| Formula | Symmetry | System | Theory | Remark | Result |
|---|---|---|---|---|---|
| ordered MgBeS1.5Te0.5 | Pmmm, #47 | - | GGA-PBEsol | - | E_f -0.73 eV per atom |
| Ba3CuFe2O8 | Pmmm, #47 | - | r²SCAN | - | V/N 13.1 Å^3/atom |
| Ge2Ni3RuSi2 | Amm2, #38 | - | GGA-PBEsol | - | E_f -0.38 eV per atom |
| Ag2KMnO3 | Pnma, #62 | - | r²SCAN | - | maximum spin magnetic moment on a single atom 3.790 μB |
| F6FeNi | R-3, #148 | at p = 4 GPa | HSE | doubtful: the run may have ended in a false, metastable or unconverged electronic or spin state | computed band-gap energy 0.00 eV |
| BaAl2NbO6 | I-42m | at 4 GPa | GGA-PBEsol | - | V/N 10.3 Å^3/atom |
| ordered CuIn0.5Al0.5O2 | P2/m, #10 | (100) biaxial strain, ε = -1% | SevenNet-l3i5 (machine-learned potential) | - | total energy per atom referenced to zero strain 1.649 meV atom⁻¹; average of the two in-plane principal stresses (tension taken as positive) -2.156 GPa |
| O29W10 | P2/m, #10 | shear strain of +3.6% between the [001] and [010] directions | HISS | - | computed band-gap energy 0.00 eV |